DFT results

HSE06 predicts that a Si dangling bond (three O back bonds) near the SiO$_2$/Si(001) interface (model 2) (2.6 Å into the amorphous SiO2 from interface 1, total charge 0, reaction: Si-H + H′2 → Si-H′ + HH′) (remark: one path at one site in one model; this method missed its lab check) has an activation barrier in the forward direction of 2.79 eV, an activation energy for the reverse reaction, E$_a$,r of 2.74 eV and an energy difference between final and initial states, E$_f$ − E$_i$ of 0.06 eV.

r2SCAN gives a Si dangling bond (backed by three C) near the interface of SiO2 on the polar faces of 4H-SiC (model 3) (0.6 Å into the 4H-SiC from interface 1, the Si face, (0001), of 4H-SiC against SiO2, total charge +1, reaction: Si-H + H in a bond of the channel → bare Si + H2) (remark: one path at one site in one model; the same calculation in HSE06 missed its lab check) an activation barrier in the forward direction of 1.14 eV, an activation energy for the reverse reaction, E$_a$,r of 1.05 eV and an energy difference between final and initial states, E$_f$ − E$_i$ of 0.09 eV.

HISS gives a Si dangling bond (backed by three O) near the interface of SiO2 on Si0.5Ge0.5(001) strained to Si (3.6 Å into the amorphous SiO2 from interface 2, total charge +1, reaction: Si-H + H on an anion → bare Si + H2) (remark: one path at one site in one model; the same calculation in HSE06 missed its lab check) an activation barrier in the forward direction of 0.87 eV, an activation energy for the reverse reaction, E$_a$,r of 0.43 eV and an energy difference between final and initial states, E$_f$ − E$_i$ of 0.44 eV.

HSE06 predicts that V_O near the interface of an amorphous Al$_2$O$_3$ layer on bixbyite In$_2$O$_3$(001) (0.0 Å into the amorphous Al2O3 from interface 2, total charge +1, reaction: H in the O vacancy → the vacancy + H on a nearby anion) (remark: one path at one site in one model; not checked against measurements) has an activation barrier in the forward direction of 1.89 eV.

RPBE predicts that a Si dangling bond (backed by three Si, a centre of the Pb family) near the interface of HfO2/SiO2 on Si(110) (0.7 Å into the Si from interface 1, the upper (110) face of Si against SiO2, total charge 0, reaction: Si• + H2 → Si-H + H) (remark: one path at one site in one model; a doubtful saddle; no saddle lies above both ends; the same calculation in HSE06 missed its lab check) has an activation barrier in the forward direction of 1.12 eV.

HSE06 gives V_O defect in the interface region of a-Al$_2$O$_3$ on a-SiO$_2$ (0.5 Å into the amorphous SiO2 from interface 1, total charge +1, reaction: H in the O vacancy → the vacancy + H on a nearby anion) (remark: one path at one site in one model; more than one step, with one saddle converged; not checked against measurements) an activation barrier in the forward direction of 1.80 eV.

HSE06 predicts that the oxygen vacancy (V_O) close to the interface of ZnO(11$\bar{2}$0) with amorphous Al$_2$O$_3$ (2.1 Å into the amorphous Al2O3 from interface 1, total charge +1, reaction: H in the O vacancy → the vacancy + H on a nearby anion) (remark: one path at one site in one model; an end point may not be fully relaxed; not checked against measurements) has an activation barrier in the forward direction of 2.67 eV.

RPBE gives a regular Si-O bond near the interface of amorphous SiO2 on amorphous InGaZnO4 (model 2) (2.1 Å into the amorphous SiO2 from interface 1, total charge 0, reaction: Si-O + a free H atom → Si• + H-O) (remark: one path at one site in one model; an end point may not be fully relaxed; a higher saddle may be missing; more than one step, with one saddle converged; not checked against measurements) an activation barrier in the forward direction of 0.70 eV.